Computed values

MgInGaO4 (magnesium indium gallium oxide) (R3m) by r²SCAN → G 67 GPa, modulus of elasticity 177 GPa
ScI3Cl6 (R-3) by r2SCAN+rVV10 → G 7 GPa, modulus of elasticity 18.5 GPa
TbNbO4 (C2/c) by r²SCAN → G 63 GPa, modulus of elasticity 166 GPa
GdCo2NiB2 (gadolinium cobalt nickel boride) (Cmmm) by r²SCAN → G 119.5 GPa, modulus of elasticity 299 GPa
Sc-Cu-Sn compound ScCuSn (P6_3mc) by r²SCAN → G 62 GPa, modulus of elasticity 152 GPa
HgZrAs2O8 (C2/m) by r²SCAN → G 28 GPa, modulus of elasticity 68 GPa
NaGeAsS (P3m1) by r²SCAN → G 16 GPa, modulus of elasticity 40 GPa
LaLuAl2O6 (lanthanum lutetium aluminum oxide) (P2_1/m) by r²SCAN → G 122 GPa, modulus of elasticity 304 GPa
NaCa2N (sodium calcium nitride) (P6_3/mmc) by r²SCAN → G 10.1 GPa, modulus of elasticity 26.8 GPa
ScMnB2 (scandium manganese boride) (Pnma), non-spin-polarized by r²SCAN → G 164 GPa, modulus of elasticity 390 GPa
K3NbO4 (potassium niobium oxide) (P6_3mc) by r²SCAN → G 7.7 GPa, modulus of elasticity 21.3 GPa
Yb-Ag compound YbAg2 (Imma) by r²SCAN → G 20 GPa, modulus of elasticity 54 GPa
rutile MnF2 (P4_2/mnm) by r2SCAN+U → G 30 GPa, modulus of elasticity 81 GPa; vs experiment: shear modulus = 30.8 GPa (rutile, 298 K, Hill average from single-crystal elastic constants, ultrasonic pulse)
ScNiC2 (scandium nickel carbide) (Amm2) by r²SCAN → G 104.6 GPa, modulus of elasticity 263 GPa
Si2O3F2 (Cc) by r2SCAN+rVV10 → G 14.6 GPa, modulus of elasticity 35.7 GPa
Ca3UO6 (P21/c) by r²SCAN → G 53 GPa, modulus of elasticity 137 GPa
HfTiO4 (hafnium titanium oxide) (Pca2_1) by r²SCAN → G 75 GPa, modulus of elasticity 195 GPa
CsGaS2-mC16 (C2/c) by r2SCAN+rVV10 → G 9.1 GPa, modulus of elasticity 23.4 GPa
CsInSi2S6 (I4/mcm) by r2SCAN+rVV10 → G 7.7 GPa, modulus of elasticity 19.6 GPa
TlScMo2O8 (thallium scandium molybdenum oxide) (P-3m1) by r2SCAN+rVV10 → G 19.7 GPa, modulus of elasticity 51.4 GPa
BiNbO4 (bismuth niobium oxide) (C2/c) by r²SCAN → G 50 GPa, modulus of elasticity 134 GPa
CaSbO2I (P2_1/m) by r2SCAN+rVV10 → G 18 GPa, modulus of elasticity 48.2 GPa
Rb3TmU3O12 (rubidium thulium uranium oxide) (R-3m) by r²SCAN → G 70 GPa, modulus of elasticity 179 GPa
Yb-Ag compound YbAg8 (I4/mmm) by r²SCAN → G 19.4 GPa, modulus of elasticity 54.2 GPa